Computed values

## Si–N scission of a water-solvated silicon nitride cluster (Si(NH2)2(OH)-NH2) by HF in combination with the H3O⁺ cation, 3 additional explicit water molecules, 1 M preassociated etchant, alternative associative pathway, not the lowest path found
ωB97M-V/SMD//B3LYP-D4 results
remark: this method missed its lab check; ωB97M-V's Si-N barriers are far below those from measured etch rates
Gibbs free energy barrier at 25 °C (largest rise from the reactants or any preceding minimum): 58.3 kJ/mol

## clean tungsten (110) surface, reaction MeSO3H → O3SMe* + H* (by O-H scission; MeSO3H = methanesulfonic acid), 1.13 nm² periodic slab, gas held at 10 Pa
transition-state theory on optB88-vdW//r²SCAN+rVV10 results
remark: r2SCAN+rVV10 missed its lab check on sticking probabilities; a lower, reacted state exists; an upper limit; no saddle was found
base-10 logarithm of the per-site net rate in s⁻¹ at 150 °C, assuming no competing reactions: 4.4
base-10 logarithm of the per-site net rate in s⁻¹ at 250 °C, assuming no competing reactions: 4.4
base-10 logarithm of the per-site net rate in s⁻¹ at 350 °C, assuming no competing reactions: 4.3
base-10 logarithm of the per-site net rate in s⁻¹ at 450 °C, assuming no competing reactions: 4.3

## an O vacancy in amorphous In-Ga-Zn oxide (In:Ga:Zn = 1:1:4)
HSE results
remark: a learned potential made the glass; probably too shallow; leaves out levels buried in the valence band; some of its traps are shallow in r2SCAN, and may ionise in a larger cell
standard deviation across sites of the occupied Kohn–Sham defect state energy, in the 0 charge state: 0.40 eV

## SiO2 (amorphous, Si-CH3 coverage 4.1 nm⁻²), etch step (*O)3Si(CH3) + HF(g) + H2O(g) → (*O)2SiF(CH3) + *OH + H2O(g) (HF breaking the Si-O back bond, with H2O as the proton's relay), Si site, reactant r(Si-O) = 1.61, 1.64, 1.66 Å and r(Si-C) = 1.84 Å, rupture of the 1.66 Å bond, A_cell = 1.45 nm²
r²SCAN+rVV10 results
remark: one patch of a glass that a learned potential made; one site of one small amorphous model
energy of the highest occupied state of the initial slab, referenced to vacuum: -7.25 eV
slab LUMO energy vs. vacuum before the reaction step: -1.11 eV
outward dipole moment of the cell at the TS relative to the unreacted surface: -0.30 e Å

## an isolated pair of neutral Ge and Zr atoms, lowest electronic state found
scalar-relativistic r²SCAN results
energy of the next electron configuration found above the lowest at 0.35 Å separation: 0.78 eV
energy of the next electron configuration found above the lowest at 0.6 Å separation: 0.04 eV
energy of the next electron configuration found above the lowest at 0.7 Å separation: 0.59 eV
energy of the next electron configuration found above the lowest at 0.8 Å separation: 0.86 eV
energy of the next electron configuration found above the lowest at 0.9 Å separation: 0.82 eV
energy of the next electron configuration found above the lowest at 1 Å separation: 0.77 eV

## orthorhombic antipolar polymorph of Hf0.5Zr0.5O2 with Pbca symmetry, on a (111) polar-phase template at -3% epitaxial strain, in its own energetically favored orientation, one Hf16Zr16O64 quasirandom configuration
GGA-PBEsol results
remark: not checked against measurements
minimum pseudocubic lattice parameter: 4.961 Å
bpc (apc ≤ bpc ≤ cpc): 5.007 Å
longest pseudocubic lattice parameter: 5.173 Å

## Rh(211) with adsorbed CCHCHCHCO
r²SCAN+rVV10//rev-vdW-DF2 results
remark: the same calculation in rev-vdW-DF2 missed its lab check; the slab's lower magnetic state isn't used
energy of formation from CH4(g), H2O(g) and H2(g): 4.85 eV

## polar orthorhombic (Pca21) ZrO2, clamped to the polar phase's (111) plane at +1% biaxial strain, in its own lowest orientation
GGA-PBEsol results
remark: not checked against measurements
energy difference from the polar Pca2_1 film, E − E_film(Pca2_1): 0.0 meV per formula unit

## pair of neutral Nb and Pt atoms in vacuum, energetically lowest electronic state obtained
scalar-relativistic r²SCAN results
highest occupied molecular orbital (HOMO) energy at r = 0.8 Å: -4.16 eV
highest occupied molecular orbital (HOMO) energy at r = 0.9 Å: -4.16 eV
highest occupied molecular orbital (HOMO) energy at r = 1 Å: -3.33 eV
highest occupied molecular orbital (HOMO) energy at r = 1.1 Å: -3.88 eV
highest occupied molecular orbital (HOMO) energy at r = 1.2 Å: -3.87 eV
highest occupied molecular orbital (HOMO) energy at r = 1.3 Å: -3.34 eV

## MoCl dissociation step (MoCl(a) → Mo(a) + Cl(a)) on Mo(110) with an existing boron adlayer of 23.2 atoms/nm², 1.12 nm² surface supercell
harmonic transition-state theory on r²SCAN+rVV10//rev-vdW-DF2 results
remark: the same calculation in rev-vdW-DF2 missed its lab check on clean surfaces' barriers
log10 of the rate constant of the forward reaction in s⁻¹ at 200 °C: -9.4
log10 of the rate constant of the forward reaction in s⁻¹ at 300 °C: -5.7
log10 of the rate constant of the forward reaction in s⁻¹ at 400 °C: -3.0
log10 of the reverse rate constant in s⁻¹ at 300 °C, per site at unit coverages: 8.3

## vacancy–substitutional complex V_Te–Cr_Mo in a freestanding 2H-MoTe2 sheet
r²SCAN+rVV10 results
remark: a lower bound, as the guest's own compounds aren't counted; not checked against measurements
E^f(q = 0) at the Mo-rich limit, Cr chemical potential set by bulk bcc Cr: 2.35 eV
E^f(q = 0) at the Te-rich limit, Cr chemical potential set by bulk bcc Cr: 2.02 eV

## superlattice built from repeated rutile TiO2/SiO2 (001) bilayers, 2 and 2 cation planes in turn, stress-free, space group P21, the ideal rutile cell's axes a ≤ b, single domain at 0 K and fixed strain
GGA-PBEsol results
remark: the same calculation in r2SCAN+rVV10 missed its lab check; functionals disagree on whether it's polar; the cell is polar, so this may be a frozen ferroelectric's response; undoped rutile TiO2 comes out much too soft
dielectric constant κ normal to the layers, averaged over the field range ±1 MV/cm: 27.2
field-induced out-of-plane polarization at 1 MV/cm: 2.32 μC/cm²
energy-storage density W at E = 1 MV/cm (E ⊥ layers): 1.16 J/cm³

## yttrium-doped wurtzite AlN (33.3% of cation sites), zero external stress, single Al32Y16N48 SQS cell, concerted ferroelectric switching via layered hexagonal geometry
r²SCAN+rVV10 results
remark: this method missed its lab check; real films switch at far lower fields
forward intrinsic coercive field (maximum-slope estimate from the switching path): 23.3 MV/cm
intrinsic coercive field for backward switching, from the steepest slope of the energy path: 25.3 MV/cm

## pseudomorphic Os/Au(111), 2 ML coverage
r²SCAN+rVV10 results
E_vac − EF: 5.13 eV
shortest adlayer–Au(substrate) interatomic distance, first adlayer: 2.84 Å
QTAIM (Bader) charge per atom of the first layer: 0.17 e
layer-resolved Hirshfeld spin moment per atom of the top layer, absolute value: 0.00 μB
top-layer d-band centroid relative to the Fermi energy: -1.76 eV

## organosilicate glass (SiCOH) with CH2 as a quarter of its bridges (modelled as Si32C16O48H32), one N2 molecule, at one cell's lowest site, centred 2.8 Å from the nearest atom of the undisturbed glass, closest contact N to H 2.88 Å, at rest
r²SCAN+rVV10 results
remark: the glass is a bond-switching model
highest harmonic frequency of the guest (host atoms fixed): 2500 1/cm
2nd highest harmonic eigenfrequency of the guest with the glass immobilised: 110 1/cm
rigid-host harmonic frequency ω of guest mode 3 (in descending order of frequency): 70 1/cm
4th highest harmonic vibrational wavenumber of the guest in the rigid glass: 60 1/cm
5th highest harmonic vibrational wavenumber of the guest in the rigid glass: 50 1/cm
6th highest harmonic vibrational wavenumber of the guest in the rigid glass: 30 1/cm

## gas-phase dissociation Si(OtBu)3 → Si(OtBu)2 + OtBu
PBE0-D3(BJ)//ωB97X-D3(BJ) results
remark: not checked against measurements
D_0: 2.97 eV

## gas-phase dissociative electron attachment e⁻ + SnMe2(NH2) → SnMe(NH2) + CH3⁻
B2GP-PLYP-D3(BJ)//ωB97X-D3(BJ) results
remark: not checked against measurements
0 K thermochemical limit for the reaction: 1.18 eV

## In-Ga-Zn oxide (amorphous, 3:1:1 metal atomic ratio), Ga atom (bonded to 4 O; 1.92 Å from the defect) at an O vacancy (charge +2; the missing O was bonded to 2 In and 1 Ga; nearest metals Ga at 1.9 Å, In at 2.2 Å, In at 2.2 Å, In at 3.4 Å and In at 3.8 Å)
LAK on r²SCAN geometries results
remark: such values missed their lab check; a learned potential made the glass; includes a lasting rearrangement of the glass; the sign means little, as η is near 1
⁷¹Ga quadrupolar coupling constant C_Q: 16.8 MHz

## bare Ru(0001), RuO4 adsorbed on a full inhibitor layer of iodoethane (bound by EtI → C2H4* + I* + ½ H2; 2.5 per nm²), 1.57 nm² cell, gas at 10 Pa
transition-state theory on rev-vdW-DF2//r²SCAN+rVV10 results
remark: not checked against measurements; its electronic state is in doubt; the inhibitors move aside, over an unknown barrier; with estimated vibrations
log10(equilibrium coverage) of the molecularly adsorbed species at 250 °C, as a fraction of sites and with reactions neglected: 0.0

## Hf-doped SrTiO3 perovskite (1 Hf replacing Ti per 4 f.u.), (001) film coherently strained to SrVO3, space group P4, pseudocubic axes with a ≤ b
GGA-PBEsol results
remark: not checked against measurements; for one orientation of the dopants; omits the quantum motion that keeps real SrTiO3 non-polar; includes local shifts around the defects
average a-axis polar displacement of titanium atoms: 0.000 Å
site-averaged Ti polar displacement δb: 0.000 Å
average c-axis polar displacement of titanium atoms: 0.125 Å

## ZnO (P63mc) with Y on 6.25% of the Zn sites (2.6×10²¹ cm⁻³), periodic array of neutral dopants, at the undoped r2SCAN lattice
r²SCAN results
remark: not checked against measurements
SOC-induced change in EF − E_CBM (undoped host, rigid-band approximation, same electron concentration): 0.000 eV

## gas-phase reaction SiH3(NMe2) + H2O → SiH3(OH) + HNMe2
ωB97M(2)//PBE0-D3(BJ) results
remark: not checked against measurements; the barrier from the reactants' complex may be much higher
enthalpy of activation, ΔH‡, at T = 298 K for a single step, with separated reactants as the zero of enthalpy: 64.5 kJ/mol

## an adlayer of atomic N on Co/Si-terminated CoSi2(110), 1.21 nm² cell
rev-vdW-DF2 results
remark: not checked against measurements; the surface itself rearranges; at best metastable in rev-vdW-DF2; may be far too high, as forms that rebuild the surface were set aside
E_f per adsorbate at 10.7 nm⁻² (average, referenced to N2(g)): -0.51 eV

## amorphous InGaZnO4 of low density (4.75 g/cm³), Zn atom (neighbours O at 1.89, 1.91, 2.04 and 2.12 Å; nearest metal Ga at 3.05 Å; 2.32 Å from the defect) at interstitial H (charge +1; as a hydroxyl; nearest metals Zn at 2.3 Å, Zn at 2.4 Å, In at 2.6 Å, Zn at 2.7 Å and Ga at 2.9 Å)
r²SCAN ΔSCF results
remark: not checked against measurements; a learned potential made the glass; without the cell's charged background, about 0.2 eV higher per unit of positive charge
Zn 2p BE shift vs. mean Zn BE of the defect-free film: 0.12 eV